First-principles data

Compound & System & Method & Remark & Result \\
\hline
interstitial F in amorphous Ga-Zn oxide (Ga:Zn = 1:5) & at a site where it rests at charge -1 as a fluoride ion, with F bonded to Ga at 1.89 Å, Zn at 2.01 Å, Fermi level at the conduction band minimum, against ½F2 & HISS & a learned potential made the glass; not checked against measurements; one site in one model & E^f (q = -1) -4.21 eV \\
Ti(CH3)F3 adsorbed on Al-terminated Al3Ti(110) & - & optB88-vdW//rev-vdW-DF2 & the same calculation in rev-vdW-DF2 missed its lab check & formation energy ΔE$_{f}$ with respect to solid titanium and gaseous CH$_{4}$, HF and H$_{2}$ -6.15 eV \\
CCHCHCHCCHCHC on Rh(111) with 6.0 preadsorbed O atoms per nm² & surface cell area 1.01 nm² & rev-vdW-DF2 & this method missed its lab check on clean surfaces; the layer rearranges into a higher form than its reference, and a lower one may exist & formation energy referenced to gas-phase CH$_{4}$ and H$_{2}$ 9.31 eV; weakening of adsorption relative to the clean surface (positive if weaker) 1.90 eV \\
HfNCl3 adsorbed on Hf/N-terminated HfN(100) & - & RPBE//rev-vdW-DF2 & the same calculation in rev-vdW-DF2 missed its lab check & formation energy ΔE$_{f}$ with respect to solid hafnium and gaseous HCl, NH$_{3}$ and H$_{2}$ -6.74 eV \\
near-interface V_O at the 4H-SiC(0001)/Al$_{2}$O$_{3}$ interface & 3.1 Å into the amorphous Al2O3 from interface 2, the C face, (000-1), of 4H-SiC against Al2O3, at a site bonded to 3 Al, Fermi level at the VBM of 4H-SiC, against O2 molecules & r²SCAN & one site in one model; a nearby site is lower; a lower state of another sort isn't counted; not checked against measurements & defect formation energy E$_{f}$ for q = 0 5.78 eV \\
AlI$_{4}$ adsorbed on the Al-terminated θ-CuAl$_{2}$(001) surface & - & RPBE//rev-vdW-DF2 & the same calculation in rev-vdW-DF2 missed its lab check; an adsorbate has partly split; some starts fell apart, so it may be short-lived & E$_{form}$ (ref. Al(s), HI(g), H$_{2}$(g)) -5.02 eV \\
Sc(cyclo[C(CH2)CHCHCHCH])(MeCp) adsorbed on Sc/Si-terminated ScSi(010) (axes c < a < b) & - & rev-vdW-DF2 & this method missed its lab check & E$_{form}$ (ref. Sc(s), CH$_{4}$(g), H$_{2}$(g)) 8.96 eV \\
Ti(NH$_{2}$)Cl$_{4}$ on N/Ti-terminated TiN(100) & - & rev-vdW-DF2 & this method missed its lab check & formation energy ΔE$_{f}$ with respect to solid titanium and gaseous HCl, NH$_{3}$ and H$_{2}$ -8.96 eV \\